{"compound": "Ag3LuTe3", "space_group": "R-3c", "method": "HSE06", "computed least direct gap [eV]": 0.91}
{"compound": "Be7B26", "space_group": "P1", "method": "r²SCANh", "net moment [μB per atom]": 0.00}
{"compound": "SrMn3O4", "space_group": "Pmmm", "method": "r²SCAN+U", "density [g/cm³]": 5.24}
{"compound": "Hf5Al3", "space_group": "P63/mcm", "method": "r2SCAN", "density [g/cm³]": 10.04, "energy above competing phases [meV/atom]": 49, "cohesive energy [eV/atom]": 5.66, "states at Fermi level [per eV per atom]": 0.79}